Calculated properties

* Sc4Ga3Si5 (Cm): r²SCAN (remark: doubtful) energy of mixing from ScSi2 and ScGa2 in the Cmcm structure 37.13 meV/atom